DFT results

Task: estimate the vdW-DF-cx result for ordered Hf0.5Ti0.5O2 (space group #119) (pressure: 20 GPa).
Answer: lowest optical phonon at the zone centre (negative if imaginary) 88.67 cm⁻¹

Task: estimate the MACE-MPA-0 (machine-learned potential) result for ZrSi4C3Ge2 (space group P3m1).
Answer: lowest optical phonon at the zone centre (negative if imaginary) 30.54 cm⁻¹

Q: What does SevenNet-l3i5 (machine-learned potential) give for As3GaN4 (space group #156)?
A: The lowest optical phonon at the zone centre (negative if imaginary) is -34.78 cm⁻¹.

Task: estimate the PET-OMat-S (machine-learned potential) result for WVO4 (space group #119).
Answer: lowest optical phonon at the zone centre (negative if imaginary) 159.2 cm⁻¹